First-principles data

Compound; Symmetry; System; Functional; Remark; Result
Ge2 Pt2 Th1; #129; -; PET-OMat-S (machine-learned potential); without LO-TO splitting; highest Γ-point phonon frequency 243 1/cm
S7 Se1 W4; #6; [010] axis strained uniaxially by +1%; PBE0@PBE; -; calculated direct gap Eg,dir 2.601 eV